DFT results

| crystal | space group | system | method | result |
|---|---|---|---|---|
| cubic ScZrRhCu | F4̄3m | at p = 12 GPa | DFT (PBEsol) | average DOS within approximately ±0.2 eV of the Fermi level 0.702 states/eV per atom; average Fermi velocity 4.155 10⁵ m/s |
| anti-ThCr2Si2-type La₂BiO₂ | - | (001) plane strained biaxially by +0.8% | WC | average DOS within approximately ±0.2 eV of the Fermi level 0.166 states/eV per atom |
| orthorhombic ScCu₄Ga | Cmmm | constrained to the YCu₄Ga lattice | DFT (r2SCAN) | average DOS within approximately ±0.2 eV of the Fermi level 0.502 states/eV per atom; Drude ħω_p (rms average over x, y and z) 6.004 eV; orientation-averaged ρλ product 9.261 10⁻¹⁶ Ω m² |
| tetragonal Rh₂ZnSi | P4/mmm | - | AM05 | average DOS within approximately ±0.2 eV of the Fermi level 0.345 states/eV per atom; average Fermi velocity 5.426 10⁵ m/s |